Computed values

LDA run on β-GaSe, Fe at the Ga position, sublattice concentration 1/16 (remark: doubtful: it includes the strain energy of another functional's geometry) finished: substitution energy = 2.4 eV
PBEsol run on rhombohedral TaTiSi2 (space group R-3m, No. 166), (11-20)-oriented surface, 5.4 Å thick layer finished: work function = 4.5 eV
PBEsol run on cubic Ti3Zn2N (space group P4_132, No. 213), (001)-oriented surface, 8.4 Å thick layer finished: work function = 3.8 eV
PBEsol run on La5ZnPb3 (space group P63/mcm) finished: formation energy = -0.5 eV per atom
SG4 run on B20 NiSi, Bi at the Si position, sublattice concentration 1/16 finished: density of states within about 0.4 eV of the Fermi level = 0.364 states/eV per atom
r2SCAN run on monoclinic CaLa2Cu2Al7 (space group C2/m, No. 12), neutral Cu-on-La antisite, 36-atom host supercell finished: density of states within about 0.4 eV of the Fermi level = 0.393 states/eV per atom
rSCAN run on Zn3Cd3S2SeTe3 (space group Cm) (remark: doubtful: it includes the strain energy of another functional's geometry) finished: formation energy = -0.7 eV per atom
r2SCAN run on orthorhombic NiCuAl (space group Cmcm, No. 63), (010)-oriented surface, 11.7 Å thick layer finished: work function = 4.7 eV
optB88-vdW run on tetragonal CsF2 (space group I4/mmm, No. 139), K at the Cs position, K doping level: 12.5% finished: density of states within about 0.4 eV of the Fermi level = 0.573 states/eV per atom
PBEsol run on orthorhombic Mn2ZrWO8 (space group Cmmm, No. 65), (010)-oriented surface, 10.5 Å thick layer (remark: not the ground state) finished: electron affinity = 5.7 eV
BEEF-vdW run on hexagonal Zr4InN3 (space group P6_3/mmc, No. 194), neutral Zr-site vacancy (3-fold site), 48-atom cell, chemical potentials of the pure elements (remark: doubtful: it includes the strain energy of another functional's geometry) finished: formation energy = 2.9 eV
MACE-MPA-0 (machine-learned potential) run on rhombohedral ordered GaAs0.375P0.125Sb0.5 (space group R-3m, No. 166) finished: elastic Debye temperature = 235.5 K
MS-PBEl run on monoclinic Hg3S2Te (space group Cc, No. 9), (010)-oriented surface, 13.0 Å thick layer finished: electron affinity = 4.7 eV
MS0 run on hexagonal Mg2Ga (space group P-62m, No. 189) finished: density of states within about 0.4 eV of the Fermi level = 0.402 states/eV per atom
LDA run on CdSn4Se5, (001) thin film, approximately 15 Å thick, {100} in cubic notation, with sulfur replacing the outermost selenium finished: work function = 4.4 eV
r2SCAN+D3(BJ)-ATM+SOC run on orthorhombic ordered Cd0.75Hg0.25Se (space group Pmc2_1, No. 26), (110)-oriented surface, 11.3 Å thick layer (remark: doubtful: it includes the strain energy of another functional's geometry) finished: surface energy = 0.4 J/m²
r2SCAN+SOC run on hexagonal MgGa2 (space group P6_3/mmc, No. 194), (0001)-oriented surface, 13.6 Å thick layer (remark: doubtful) finished: density of states within about 0.2 eV of the Fermi level = 0.367 states/eV per atom
r2SCAN run on η-carbide-type Ti4Ni2O, S at the O position, sublattice concentration 1/4 finished: substitution energy = 4.0 eV
HSE06 run on CaMg3O4 (space group Pmmm), neutral O interstitial, 32-atom cell finished: largest shift of a host atom = 0.686 Å
PBEsol run on trigonal AuAgF6 (space group P312, No. 149), Pd at the Ag position, sublattice concentration 1/6 (remark: doubtful: the moment doesn't fit the electron count, so bands are partly filled on this k-mesh) finished: net spin moment of the cell = 0.789 μB, largest spin moment on one atom = 0.175 μB
HSE12 run on cubic Ba2PoMnO6 (space group Fm-3m, No. 225), (110)-oriented surface, 8.7 Å thick layer (remark: not the ground state; doubtful: it includes the strain energy of another functional's geometry) finished: surface energy = 1.1 J/m²
LDA run on blue gold (AuIn2), (311)-oriented surface, 9.9 Å thick layer (remark: doubtful: it includes the strain energy of another functional's geometry) finished: surface energy = 1.0 J/m²
SOGGA11-X run on trigonal Ba2SH2 (space group P-3m1, No. 164) finished: calculated band gap = 4.7 eV
DSH run on monoclinic NaFeSe2O8 (space group C2/m, No. 12), H at the O position (site 3 of 3), sublattice concentration 1/24 finished: calculated gap between filled and empty levels = 2.779 eV, net spin moment of the cell = 14 μB, largest spin moment on one atom = 4.421 μB
PBEsol run on tetragonal CrTi3C2N2 (space group P4mm, No. 99), P at the C position (next to 1 Cr and 5 Ti), sublattice concentration 1/8 finished: substitution energy = 1.7 eV
LC-ωPBE run on LaAuSb (space group P63/mmc) (remark: doubtful) finished: calculated widest gap near the Fermi level = 2.718 eV, calculated gap between filled and empty levels = 2.718 eV
HSE06 run on W2B3 (space group Imm2) finished: calculated band gap = 0.0 eV
r2SCAN+rVV10 run on monoclinic Rb2NaMnO4 (space group P2_1/m, No. 11), (010)-oriented surface, 14.9 Å thick layer finished: largest spin moment on one atom = 1.534 μB
r2SCAN run on tetragonal ScPdNi2 (space group P4/mmm, No. 123), Cu at the Pd position, sublattice concentration 1/8 (remark: doubtful: the average over energy may be far from the value at the Fermi level itself, and can even change the other way) finished: spin polarisation near the Fermi level = -51.86 %
PBEsol+U run on cubic CaSiO3 perovskite (space group Pm-3m), Co substituting for Ca, 25% Co finished: net spin moment of the cell = 3 μB
PBEsol run on monoclinic Ag7Cu2 (space group C2/m, No. 12), neutral Ag interstitial, copper-rich, 36 atoms/cell finished: formation energy = 2.0 eV
HSE06 run on La2Pt4Ga3Al (space group P-4m2) finished: density of states within about 0.4 eV of the Fermi level = 0.570 states/eV per atom